First-principles data

Compound & Space group & System & Method & Remark & Result \\
\hline
SnPt2Se6 & - & sheet, +2% biaxial strain in its plane & PET-MAD-S 1.6 (machine-learned potential) & - & strain-induced change in total energy 8.880 meV atom⁻¹; mean in-plane 2D stress (positive = tensile) 1.683 N/m \\
vacancy-ordered double perovskite cesium tin(IV) chloride & Fm-3m, No. 225 & uniaxial strain ∥ [001]: +2.4% & MACE-MPA-0 (machine-learned potential) & - & strain-induced change in total energy 0.944 meV atom⁻¹; axial stress under uniaxial loading (tensile positive) 0.336 GPa \\
IrNi3Ge2Si2 & I4mm, No. 107 & uniaxial strain ∥ [110]: -1% & CHGNet 0.3.0 (machine-learned potential) & - & strain-induced change in total energy -0.037 meV atom⁻¹; axial stress under uniaxial loading (tensile positive) 0.129 GPa \\
Ni3Ag2CuSn2 & Pm & +0.5% biaxial strain in the (010) plane & MACE-MPA-0 (machine-learned potential) & - & strain-induced change in total energy 0.376 meV atom⁻¹; average of the two in-plane principal stresses (tension taken as positive) 0.782 GPa \\
Ta2TiPbSe8 & Cm, No. 8 & +1.6% isotropic strain within the (001) plane & DFT (PBEsol) & - & strain-induced change in total energy 3.977 meV atom⁻¹; average of the two in-plane principal stresses (tension taken as positive) 1.541 GPa \\
SiV2MoO10 & - & sheet, +1.5% uniaxial strain in its plane, at right angles to a shortest lattice vector & PET-OMat-S (machine-learned potential) & - & strain-induced change in total energy 0.596 meV atom⁻¹; uniaxial stress (tension positive) 0.485 N/m \\
GeSi9 & R3m & -1.5% biaxial strain in the (0001) plane & Tersoff (force field) & - & strain-induced change in total energy 6.137 meV atom⁻¹; average of the two in-plane principal stresses (tension taken as positive) -3.285 GPa \\
CdNaSb & Pnma, No. 62 & +2.4% isotropic strain within the (100) plane & r2SCAN+D3(BJ) & - & strain-induced change in total energy 8.361 meV atom⁻¹; average of the two in-plane principal stresses (tension taken as positive) 2.026 GPa \\
Ga2NP & P3m1 & -1.2% uniaxial strain along [0001] & PET-MAD-S 1.6 (machine-learned potential) & - & strain-induced change in total energy 1.478 meV atom⁻¹; axial stress under uniaxial loading (tensile positive) -2.650 GPa \\
Ga3InAs2Sb2 & Pm, No. 6 & strained +2.25% in shear between [001] and [010] & DFT (PBE) & - & strain-induced change in total energy 1.360 meV atom⁻¹; shear stress τ 0.677 GPa \\
Ta2LuYO8 & C2, No. 5 & -2.4% isotropic strain within the (001) plane & MACE-MPA-0 (machine-learned potential) & - & strain-induced change in total energy 11.11 meV atom⁻¹; average of the two in-plane principal stresses (tension taken as positive) -6.216 GPa \\
ordered Ge0.5Si2.5N4 & Pm, No. 6 & uniaxial strain ∥ [001]: -1.2% & MACE-MPA-0 (machine-learned potential) & - & strain-induced change in total energy 1.545 meV atom⁻¹; axial stress under uniaxial loading (tensile positive) -3.734 GPa \\
zinc tungstate & P2/c, No. 13 & uniaxial strain ∥ [100]: -0.75% & DFT (PBEsol) & - & strain-induced change in total energy 0.352 meV atom⁻¹; axial stress under uniaxial loading (tensile positive) -1.155 GPa \\
In2Au & R3m, No. 160 & +1.5% axial strain along [0001] at fixed cross-section & PET-OMAD-S (machine-learned potential) & - & strain-induced change in total energy 1.652 meV atom⁻¹; axial stress under uniaxial loading (tensile positive) 1.543 GPa \\
ZnCd2Cl6 & C2/m, No. 12 & +0.8% isotropic strain within the (010) plane & PBE+D3(BJ) & - & strain-induced change in total energy 0.288 meV atom⁻¹; average of the two in-plane principal stresses (tension taken as positive) 0.318 GPa \\
rocksalt silver chloride & - & strained +1.12% in shear between [110] and [001] & GFN1-xTB (tight binding) & - & strain-induced change in total energy 0.015 meV atom⁻¹; shear stress τ 0.035 GPa \\
ordered GaP0.125As0.875 & Cm, No. 8 & strained +1.8% in shear between [001] and [010] & MACE-MPA-0 (machine-learned potential) & - & strain-induced change in total energy 0.926 meV atom⁻¹; shear stress τ 0.708 GPa \\
Co7Mn & Cmm2, No. 35 & uniaxial strain ∥ [100]: +2% & MACE-MPA-0 (machine-learned potential) & - & strain-induced change in total energy 2.555 meV atom⁻¹; axial stress under uniaxial loading (tensile positive) 3.589 GPa \\
CoMnSc & Imma, No. 74 & strained +3.38% in shear between [010] and [001] & PET-OMat-S (machine-learned potential) & not the ground state & strain-induced change in total energy 3.286 meV atom⁻¹; shear stress τ 2.235 GPa \\
FeB-type hafnium monosilicide & Pnma, No. 62 & strained +1.5% in shear between [010] and [100] & PET-OMAD-S (machine-learned potential) & - & strain-induced change in total energy 1.565 meV atom⁻¹; shear stress τ 2.019 GPa \\
Al4ZnMgO8 & Cm, No. 8 & +0.75% isotropic strain within the (001) plane & DFT (PBE) & - & strain-induced change in total energy 0.834 meV atom⁻¹; average of the two in-plane principal stresses (tension taken as positive) 1.928 GPa \\
AlNb2C MAX phase & P63/mmc, No. 194 & -2% isotropic strain within the (11-20) plane & MACE-MPA-0 (machine-learned potential) & - & strain-induced change in total energy 10.20 meV atom⁻¹; average of the two in-plane principal stresses (tension taken as positive) -5.610 GPa \\
β-TaNO & P21/c & -2.4% uniaxial strain along [001] & PET-OMAD-S (machine-learned potential) & - & strain-induced change in total energy 7.617 meV atom⁻¹; axial stress under uniaxial loading (tensile positive) -9.003 GPa \\
GeTi3O8 & R3m & +1.2% biaxial strain in the (0001) plane & DFT (PBEsol) & - & strain-induced change in total energy 2.226 meV atom⁻¹; average of the two in-plane principal stresses (tension taken as positive) 1.390 GPa \\